Computed values

Compound, Symmetry, System, Functional, Remark, Result, experimental value
ZrPtNi2Pd2, No. 44, -, r2SCAN, -, θ_D from the mean sound velocity 362.4 K, -
hcp gold, No. 194, "(11-20) surface, 4.3 Å slab", HSE06, doubtful: it includes the strain energy of another functional's geometry, specific surface energy 1.01 J/m2, "Au (fcc, Fm-3m): mean surface energy 1.4 J/m²"
SrNi4Sn2, I4/mcm, "(101) surface, 10.9 Å film", HSE06, -, DOS within ~0.2 eV of E_F 0.447 states/eV per atom, -
Ti6CoSe2, No. 157, -, PBEsol+DMFT, -, largest long-lived d-shell local moment in the paramagnetic state 0.161 μ_B; largest instantaneous d-shell magnetic moment 1.651 μ_B, -
Zr2WSi2, P4/mbm, "(100) surface, 13.3 Å film", r2SCAN+SOC, -, specific surface energy 2.66 J/m2, -
Zr3Fe2Au, -, "(101)-oriented slab, thickness ≈ 9 Å, indices referred to the ordered cell, Mn substituted for the outermost Fe", r2SCAN, -, theoretical energy band gap 0.00 eV, -
ordered Si0.5Ge0.375Sn0.125, No. 35, "Co incorporated on the Si sublattice (next to 1 Ge, 2 Si and 1 Sn), 1 in every 16 substituted", r2SCAN, -, net spin magnetisation per cell 1 μ_B; largest atomic spin magnetic moment 1.079 μ_B, -
La5AgIn4, No. 123, "(110) surface, 5.2 Å slab", r2SCAN+SOC, -, DOS within ~0.2 eV of E_F 1.009 states/eV per atom, -
K2CdSnS4, No. 82, "(100) surface, 7.2 Å slab", LDA, doubtful: it includes the strain energy of another functional's geometry, specific surface energy 0.35 J/m2, -
MgLuAlO4, No. 160, "neutral O vacancy (next to 1 Al and 3 Mg), 28-site supercell, all Δμ = 0 relative to the elemental phases", HSE06, doubtful: it includes the strain energy of another functional's geometry, defect formation energy 6.57 eV, -
BaFeO6I, No. 149, "(11-20) surface, 7.9 Å slab", r2SCAN, not the ground state, largest atomic spin magnetic moment 2.883 μ_B, -
SrRu2O6, No. 162, "Se incorporated on the O sublattice, 1 in every 18 substituted", r2SCAN+D3(BJ), "doubtful: the cells may differ in a second way, such as a distortion that only some of them made, so their differences needn't come from the stated change", substitution energy 2.39 eV, -